DFT (r2SCAN) predicts that HfScAgO4 (space group Pmc21) has a density of 7.58 g/cm³, an energy above competing phases of 91 meV/atom and a cohesive energy of 6.48 eV/atom.

DFT (r2SCAN) predicts that ScTlTeO6(10-12) (space group P321) has a surface energy of 1.4 J/m2.

r2SCAN+D4 gives Y4As2Se3 (space group P-3m1) a formation energy of -1.9 eV/atom.

DFT (r2SCAN) gives Cu3VO4 (copper(I) orthovanadate) (space group P-43n) a magnetic moment of 0.0 μB/atom.

hybrid DFT (HSE06) predicts that NbCd2SbO7 (space group Imma) has a calculated least direct gap of 3.37 eV.

hybrid DFT (HSE06) gives Sc2Mg5O8 (space group Immm) a calculated least direct gap of 5.85 eV.

DFT (r2SCAN) predicts that CoLiC4O4 (space group P-43m) has a magnetic moment of 0.0 μB/atom.

r2SCAN+rVV10 predicts that Bi2SF4 (space group C2/m) has a density of 7.74 g/cm³, an energy above competing phases of 56 meV/atom and a cohesive energy of 3.76 eV/atom.